Formula & Space group & Case & Theory & Remark & Result \\
\hline
orthorhombic ordered Pt$_{4}$Zn$_{0.5}$Cd$_{2.5}$Al & Amm2 & - & r²SCAN & - & mean atomic volume 16.0 Å³ per atom \\
tetragonal BaIn$_{3}$Pt & P4/nmm & (100) slab, 4.8 Å film & PBEsol & doubtful & DOS within ~0.2 eV of E$_{F}$ 0.521 states/eV per atom \\